Simulation summary

With PBE, we obtain for ZrSi5N8 in I-4, tetragonal (in the GeSi5N8 lattice) (remark: doubtful) a hole mass (harmonic mean over directions) of 1.545 m_e.

Calculations on ordered Sr0.5Ca0.5ZrO3 in Cmmm, orthorhombic with r²SCAN+rVV10 yield a hole mass (harmonic mean over directions) of 1.271 m_e, a shear modulus (Hill average) of 98.16 GPa, a Young's modulus (Hill average) of 245.1 GPa, a Poisson's ratio (Hill average) of 0.248 and a longitudinal speed of sound in a polycrystal of 7.657 km/s.

With LDA+U, we obtain for Pb2SnTiO6 in Fm-3m, cubic a hole mass (harmonic mean over directions) of 0.515 m_e, a shear modulus (Hill average) of 72.74 GPa, a Young's modulus (Hill average) of 193.5 GPa and an energy relative to the P4mm structure of 2.33 meV/atom.

Calculations on MgCd2Te3 in Imm2, orthorhombic with PBE yield a hole mass (harmonic mean over directions) of 0.252 m_e.

Calculations on ordered SnSe1.25S0.75 in P3m1, trigonal with PBE+D3(BJ) yield a hole mass (harmonic mean over directions) of 0.762 m_e and an energy relative to the Cm order with 58% unlike pairs of 3.277 meV/atom.

With PBEsol, we obtain for Ga7P6As in Cm, monoclinic a hole mass (harmonic mean over directions) of 0.192 m_e, a shear modulus (Hill average) of 51.62 GPa, a Young's modulus (Hill average) of 128.2 GPa, a Poisson's ratio (Hill average) of 0.241 and a Vickers hardness (empirical estimate) of 7.794 GPa.

Calculations on ordered Sn0.5Si0.5O2 in P2, monoclinic with PBE+D3(BJ) yield a hole mass (harmonic mean over directions) of 4.389 m_e.

Calculations on ordered In0.4Ga0.6P0.4As0.6 in Cm, monoclinic with PBEsol yield a hole mass (harmonic mean over directions) of 0.077 m_e.

Calculations on Ga5AlN6 in R3, rhombohedral (under biaxial strain of -0.8% in the (0001) plane) with r²SCAN yield a hole mass (harmonic mean over directions) of 0.559 m_e, an energy relative to the unstrained cell of 2.199 meV/atom and a mean in-plane stress, positive in tension of -3.729 GPa.

With PBEsol, we obtain for Mg2CdZnO4 in Pm (remark: doubtful) a hole mass (harmonic mean over directions) of 0.747 m_e.

With LDA, we obtain for MgGeO2 in P4/nmm, tetragonal (remark: doubtful) a hole mass (harmonic mean over directions) of 1.545 m_e.

With PBEsol, we obtain for Sc4AlInN6 in Pm (remark: doubtful) a hole mass (harmonic mean over directions) of 0.631 m_e.